First-principles data

We ran PBEsol on HfSiO4 in P21 and found that its electron band mass is 0.66 m_0.

We ran PET-MAD-S 1.6+D3(BJ) (machine-learned potential) on In2GaAlP4 in R3m (uniaxial strain ∥ [11-20]: +2.4%) and found that its average volume per atom is 23 Å³/atom.